Simulation summary

When InGa2Se4 [P-42m] is calculated with PBEsol, the DOS near E$_F$ (about ±0.2 eV) is 0.356 states/eV per atom.
When Au$_3$InBi [P3m1] is calculated with PBEsol, the DOS near E$_F$ (about ±0.2 eV) is 0.348 states/eV per atom.